Simulation summary

compound & symmetry & case & functional & result \\
\hline
CdAsP & #5 & - & PBEsol & density of states within about 0.2 eV of the Fermi level 0.308 states/eV per atom \\
SnHgBeSe4 & #82 & - & PBEsol+D3(BJ) & volume 24 Å³/atom \\
AlCu5Co2 & #166 & -1.5% uniaxial strain along [0001] & r2SCAN & magnetic moment 0.4 μB/atom \\
SnCu2MgTe4 & #121 & - & WC & elastic constant C44 22.85 GPa; Poisson's ratio (Hill average) 0.348; longitudinal speed of sound in a polycrystal 3.737 km/s; transverse speed of sound in a polycrystal 1.804 km/s; elastic Debye temperature 194.9 K \\
BiOI & - & 2D form & PBEsol & ionization potential 6.3 eV \\
ZnB2GeO6 & #148 & - & PBEsol & volume 9 Å³/atom \\
Fr2NiH4 & I4/mmm & - & r2SCAN & elastic constant C33 27.18 GPa; elastic constant C44 5.66 GPa; Poisson's ratio (Hill average) 0.328; longitudinal speed of sound in a polycrystal 2.000 km/s; transverse speed of sound in a polycrystal 1.012 km/s; elastic Debye temperature 116.7 K \\
NbNiSi & P4/nmm & - & PBEsol & density of states within about 0.2 eV of the Fermi level 0.795 states/eV per atom; energy relative to the Pnma structure 38.46 meV/atom \\
Mg2IrZnO6 & R3 & +4.5% shear strain between [11-20] and [0001] & MACE-MPA-0 (machine-learned potential) & energy relative to the unstrained cell 2.108 meV/atom; shear stress 1.384 GPa \\
Sn2BiAuCu & #156 & - & PET-OMat-S (machine-learned potential) & bulk modulus 55 GPa \\
Pt3Ta4 & #191 & - & HSEsol & density of states within about 0.2 eV of the Fermi level 0.370 states/eV per atom \\
TiBrI2 & #40 & +2% uniaxial strain along [010] & M06-SX & largest spin moment on one atom 0.954 μB \\